Calculated properties

1. In₂Al₂NSb₃ (P4̄m2, #115): DFT-r2SCAN average volume per atom 27 Å3/atom
2. barium lutetium telluride (BaLuTe₂) (P4/mmm, #123): DFT-r2SCAN average volume per atom 35 Å3/atom
3. cadmium nitride (CdN₆) (C2, #5): HISS+SOC average volume per atom 15 Å3/atom
4. manganese platinum bismuth antimonide (Mn₄Pt₄BiSb₃) (P4̄3m, #215): DFT-r2SCAN average volume per atom 20 Å3/atom